- SrAu2Sn2 (space group P21/m), (010) surface, 6.9 Å film: HSE06 E_vac − EF 3.9 eV
- rock-salt radium oxide, Ra-site Y, 1 in 16: PBEsol (remark: doubtful) substitutional energy -1.2 eV